Calculated properties

hexagonal Mg2Mo3O8 (space group P6_3mc, #186), Sc_Mo, 1 in 6 by DFT-PBEsol (remark: doubtful: this method may have relaxed the cell to another structure than the given one) → lattice constant a 5.886 Å, lattice constant c 10.05 Å, mean distance from the doped site to its 6 nearest neighbours 2.071 Å, change in volume per atom 0.676 %
LaAuS2 (space group C2/m) by DFT-HSE06 → computed widest gap near the Fermi level 2.524 eV, computed gap between filled and empty levels 2.524 eV
tetragonal Hf2Au2In (space group P4_2/mnm, #136), Sn_In, 1 in 8 by PET-OMat-S (machine-learned potential) → substitution energy 0.13 eV
hexagonal KMo3Te3 (space group P6_3/m, #176) by DFT-HSE06 → volume 27.4 Å³/atom